- hexagonal Ce12Re5C15 (P-62m, no. 189): r²SCAN mean Bader basin volume (Ce) 19.6 Å³, mean Bader basin volume (Re) 20.7 Å³, mean Bader basin volume (C) 13.7 Å³
- Y8Pd24Al (Pm-3m): r²SCAN mean Bader basin volume (Y) 13.5 Å³, mean Bader basin volume (Pd) 18.9 Å³, mean Bader basin volume (Al) 5.8 Å³
- monoclinic La3Ni2Ga4 (C2/m, no. 12): r²SCAN mean Bader basin volume (La) 22.5 Å³, mean Bader basin volume (Ni) 19.7 Å³, mean Bader basin volume (Ga) 21.9 Å³
- tetragonal Ca3Cu2O4F2 (I4/mmm, no. 139): r2SCAN+U mean Bader basin volume (Ca) 11.9 Å³, mean Bader basin volume (Cu) 9.8 Å³, mean Bader basin volume (O) 12.1 Å³, mean Bader basin volume (F) 16.1 Å³
- cubic Ag2Zn2F7 (Fd-3m, no. 227): r²SCAN mean Bader basin volume (Ag) 16.5 Å³, mean Bader basin volume (Zn) 8.5 Å³, mean Bader basin volume (F) 12.8 Å³
- monoclinic Cd2P6O17 (P21/c, no. 14): r²SCAN mean Bader basin volume (Cd) 14.5 Å³, mean Bader basin volume (P) 2.9 Å³, mean Bader basin volume (O) 16.7 Å³
- hexagonal PrPdAl (P-62m, no. 189): r²SCAN mean Bader basin volume (Pr) 20.9 Å³, mean Bader basin volume (Pd) 27.7 Å³, mean Bader basin volume (Al) 16.0 Å³
- Sr4MgAg3 (Pmm2): r²SCAN mean Bader basin volume (Sr) 24.9 Å³, mean Bader basin volume (Mg) 35.4 Å³, mean Bader basin volume (Ag) 44.2 Å³
- monoclinic MoMn2P12 (C2/c, no. 15): r²SCAN mean Bader basin volume (Mo) 14.1 Å³, mean Bader basin volume (Mn) 9.6 Å³, mean Bader basin volume (P) 15.3 Å³
- monoclinic AgAl2Te3I (Cm, no. 8): r2SCAN+rVV10 mean Bader basin volume (Ag) 25.1 Å³, mean Bader basin volume (Al) 8.4 Å³, mean Bader basin volume (Te) 46.4 Å³, mean Bader basin volume (I) 48.5 Å³
- Au4In2SnSb (Fmmm): r²SCAN mean Bader basin volume (Au) 25.6 Å³, mean Bader basin volume (In) 19.1 Å³, mean Bader basin volume (Sn) 20.3 Å³, mean Bader basin volume (Sb) 22.8 Å³
- monoclinic Zr2Ni2Ge (C2/c, no. 15): r²SCAN mean Bader basin volume (Zr) 14.6 Å³, mean Bader basin volume (Ni) 15.7 Å³, mean Bader basin volume (Ge) 18.4 Å³
- Na3SbS4 (I-43m): r²SCAN mean Bader basin volume (Na) 10.2 Å³, mean Bader basin volume (Sb) 17.6 Å³, mean Bader basin volume (S) 34.2 Å³
- tetragonal Sr2InAl (P4/mmm, no. 123): r²SCAN mean Bader basin volume (Sr) 21.7 Å³, mean Bader basin volume (In) 43.9 Å³, mean Bader basin volume (Al) 41.3 Å³
- Sc3RhGa3Ge2 (P-62m): r²SCAN mean Bader basin volume (Sc) 11.6 Å³, mean Bader basin volume (Rh) 21.5 Å³, mean Bader basin volume (Ga) 16.5 Å³, mean Bader basin volume (Ge) 24.7 Å³
- tetragonal Be2SnGeP4 (I-4, no. 82): r²SCAN mean Bader basin volume (Be) 2.3 Å³, mean Bader basin volume (Sn) 20.7 Å³, mean Bader basin volume (Ge) 16.4 Å³, mean Bader basin volume (P) 26.9 Å³
- K2TcI4Br2 (C2/m): r2SCAN+rVV10 mean Bader basin volume (K) 23.0 Å³, mean Bader basin volume (Tc) 15.2 Å³, mean Bader basin volume (I) 46.3 Å³, mean Bader basin volume (Br) 35.9 Å³
- Y2PtAu (Fm-3m): r²SCAN mean Bader basin volume (Y) 14.9 Å³, mean Bader basin volume (Pt) 30.0 Å³, mean Bader basin volume (Au) 28.2 Å³
- monoclinic Na2Ti3Cl8 (C2/m, no. 12): r2SCAN+U mean Bader basin volume (Na) 9.8 Å³, mean Bader basin volume (Ti) 12.0 Å³, mean Bader basin volume (Cl) 31.4 Å³
- trigonal RbInZrF6 (P-31c, no. 163): r²SCAN mean Bader basin volume (Rb) 26.8 Å³, mean Bader basin volume (In) 30.6 Å³, mean Bader basin volume (Zr) 9.8 Å³, mean Bader basin volume (F) 16.3 Å³
- Sc2NiPtC (P4/mmm): r²SCAN mean Bader basin volume (Sc) 10.1 Å³, mean Bader basin volume (Ni) 13.7 Å³, mean Bader basin volume (Pt) 28.2 Å³, mean Bader basin volume (C) 12.2 Å³
- C6H3ClF3NO (P21/c): r2SCAN+rVV10 mean Bader basin volume (C) 8.0 Å³, mean Bader basin volume (H) 4.7 Å³, mean Bader basin volume (O) 17.6 Å³, mean Bader basin volume (N) 13.4 Å³, mean Bader basin volume (Cl) 29.8 Å³, mean Bader basin volume (F) 15.2 Å³
- monoclinic NiRe2O8 (nickel perrhenate) (C2/m, no. 12): r2SCAN+U+rVV10 mean Bader basin volume (Ni) 8.5 Å³, mean Bader basin volume (Re) 11.2 Å³, mean Bader basin volume (O) 15.6 Å³
- hexagonal NbWRh6 (P-6m2, no. 187): r²SCAN mean Bader basin volume (Nb) 11.8 Å³, mean Bader basin volume (W) 13.3 Å³, mean Bader basin volume (Rh) 14.8 Å³